First-principles data

* Pt (100) [Fm3̄m] deposited on Ba₃In₂O₆ (001) [I4/mmm]: r2SCAN+rVV10 (remark: this method failed a lab check: work of separation) separation work 1.41 J m-2
* R-3 ZnGeO3(0001) on Fm-3m GeTe(111): r2SCAN+rVV10 separation work 0.587 J m-2, d_min (film–substrate) 2.04 Å, interfacial dipole energy -0.618 eV
* C2/m NbAs2(10-1) on Cmcm Ca3VN3(001), fit 2: r2SCAN+rVV10 (remark: this method failed a lab check: work of separation) separation work 1.41 J m-2
* Ccce AuSn4(010) on F-43m YNiSb(110), fit 2: r2SCAN+rVV10 (remark: this method failed a lab check: work of separation) separation work 1.41 J m-2